Computed values

We ran HSE on tetragonal Co4Pt5Zn in P4/mmm and found that its average DOS within approximately ±0.2 eV of the Fermi level is 0.367 states/eV per atom, its spin polarisation near the Fermi level is -40.61 % and its largest on-site spin moment is 2.374 Bohr magnetons. We ran SCAN0 on Sr3Mg2Ag2Bi4 in P-3m1 (-2.4% biaxial strain in the (0001) plane) and found that its calculated direct gap E_g,dir is 0.948 eV. When MgZnSiAl2 in I4mm (+1% uniaxial strain along [110]) is calculated with HSE, the calculated band gap is 0.00 eV. When orthorhombic TaNiSi3 in Cmmm is calculated with PET-OMat-S (machine-learned potential), the heat of formation is -0.22 eV atom⁻¹.